At the DFT-HSE06 level, tetragonal PdPtCa2 in P4/mmm shows a lowest q = 0 optical phonon frequency ν_opt (minus sign if imaginary) of 67.54 cm⁻¹. According to MS-B86bl, tetragonal PbMgCs2S4 in I-42m has a theoretical minimum direct band gap of 1.881 eV. According to HISS, monoclinic SnSi3Ge3C in Cm has a theoretical electronic band gap of 0.00 eV. At the GAM level, Au2GeSe2Te in Imm2 shows a DOS within ~0.2 eV of E_F of 0.191 states/eV per atom.